Calculated properties

compound, space group, system, functional, remark, IP [eV], experiment
ScTaO4, C2/c, "(010) surface, 16.2 Å film", GGA-PBE, -, 6.63, -
gamma-InSe, R3m, "2D sheet, 1 layer", DFT-LDA, -, 6.00, -
HfSSe, P3m1, "2D sheet, 3 layers", r²SCAN, doubtful, 5.96, -
MoSSe, P6_3mc, "2D sheet, 3 layers", r²SCAN, doubtful, 6.04, -
GaAlO3, R3c, "(11-20) surface, 7.3 Å film", HSE06@PBE, -, 8.38, -
alpha-cristobalite SiO2, -, "(001) surface, 7.0 Å film", r²SCAN, -, 8.39, SiO2 (amorphous): ionisation energy = 9.4 eV
A-type La2O3, -, "(0001) surface, 6.2 Å film", PBE+D3, -, 5.67, -
α-Li2O, -, "(111) surface, 16.0 Å film", GGA-PBEsol, -, 3.98, -